anti-CdI2-type Ti2O
functional: LAK
DOS within ~0.2 eV of EF: 0.320 states/eV per atom
mean Fermi velocity ⟨vF⟩: 4.207 10⁵ m/s